- Cu₂HgSiSeTe₃ [Cm], -3.6% uniaxial strain along [100], other dimensions held: PET-OMAD-S (machine-learned potential) lowest optical-branch frequency at the BZ center (negative for an imaginary mode) 28.53 cm^-1